DFT results

According to r²SCAN+rVV10, Al$_{2}$AgAsSe$_{2}$ (space group I$\bar{4}$m2) has a V/N of 23.8 Å³/atom.
At the r²SCAN+U level, the (100) surface of orthorhombic TiGd$_{2}$O$_{5}$ (on: anion) shows a H adsorption energy at an anion site of -0.04 eV.
According to r2SCAN, Hf$_{3}$UN$_{4}$ (space group R$\bar{3}$m) (remark: the magnetic order is undecided) has a net magnetic moment μ of 0.26 μ_B/atom.
According to HSE06, as a correction to r²SCAN+rVV10, the (001) surface of TeSe$_{2}$O$_{6}$ (space group P2$_{1}$/c) (remark: the crystal distorts in a learned potential) has a HSE06 ionisation potential (IP) of 6.33 eV and a depth of the HSE06 conduction band edge below the vacuum level at the most stable surface of 3.58 eV.
At the DD-RSH-CAM level, SO$_{2}$F$_{2}$ (sulfuryl difluoride) (space group P4$_{1}$2$_{1}$2) shows a theoretical difference between the lowest direct and fundamental band gaps (E$_{dir}$ − E$_{g}$) in DD-RSH-CAM of 0.20 eV.
At the HSE06 level, Cd8Zn3ReTe12 (space group P1) shows a theoretical band gap of 0.79 eV.
At the r²SCAN+U level, NbCu$_{28}$La$_{3}$O$_{48}$ (space group P1) shows a theoretical band gap of 0.13 eV.
At the r2SCAN level, Sc$_{16}$Pt$_{15}$MnO$_{56}$ (space group R$\bar{3}$m) (remark: the magnetic order is undecided) shows a maximum local magnetic moment of 2.58 μB and a spontaneous magnetization of 0.04 T.